DFT results

Compound & Space group & System & Functional & Result \\
\hline
CePt8 & I4/mmm & - & r2SCAN & volumetric mass density 19.13 g/cm3; energy relative to competing phases 85 meV atom⁻¹; cohesive energy of the solid 5.93 eV atom⁻¹; density of states at the Fermi level 0.90 per eV per atom \\
WPtSi4 & Cmce & (110) facet & r2SCAN & surface energy per unit area 1.12 J/m² \\
NiIrSi4 & P4/mmm & - & r2SCAN & ΔH_f -0.47 eV atom⁻¹ \\
PtCr2O6 & P42/mnm & (101) facet & r2SCAN & surface energy per unit area 1.48 J/m² \\